CaLuThB3N6 (P-1), wavelength: 589 / HSE06 with independent particles / α at 589 nm based on the HSE06 electronic structure: 0 per μm / ε∞ (HSE06-IPA): 5.13 / HSE06 Abbe number: 23.2